Computed values

Crystal; Functional; Shortest bond from adsorbate O to surface Ir [Å]; Shortest bond from adsorbate C to surface Ir [Å]; O-C bond length within the adsorbate [Å]; C-H bond length within the adsorbate [Å]; C-C bond length within the adsorbate [Å]; Longest C-F bond length within the adsorbate [Å]
CF3CHO* on Ir(111); rev-vdW-DF2; 2.19; 2.10; 1.42; 1.10; 1.53; 1.36